DFT results

ωB97M-V/SMD//B3LYP-D4 gives HCl-mediated Ge–Si bond scission in the SiGe model cluster Ge(SiH$_{3}$)(OH)$_{2}$-SiH$_{3}$ in water (microsolvated by 3 additional H2O, c(preassociated etchant) = 1 mol/L, direct path without an adduct) (remark: this method missed its lab check; ωB97M-V's barriers for Ge and SiGe are far above those from measured etch rates) a ΔE‡_elec(gas) contribution to ΔG‡ (25 °C) of 158.3 kJ/mol, a continuum solvation contribution to the Gibbs energy of activation at 25 °C of -5.1 kJ/mol, a ZPE correction to the activation free energy at 25 °C of -6.5 kJ/mol, a thermal contribution to the activation enthalpy (excluding zero-point energy) at 25 °C of -5.2 kJ/mol and a −TΔS‡ at 25 °C of 10.3 kJ/mol.